{"compound": "bare Cu(111)", "system": "reaction Hf(NMe2)4 → C8H23HfN4* + H* (by C-H scission; Hf(NMe2)4 = tetrakis(dimethylamido)hafnium) at a full inhibitor layer of 1,2,4-triazole (bound by triazole → C2H2N3* + ½ H2; 5.4 per nm²), 1.48 nm² cell", "method": "r2SCAN+rVV10", "remark": "the inhibitors move aside, over an unknown barrier", "QTAIM charge of the reacting Cu atom at the transition state [e]": 0.06, "QTAIM charge of the reacting C atom at the transition state [e]": 0.59, "QTAIM charge of the reacting H atom at the transition state [e]": -0.18}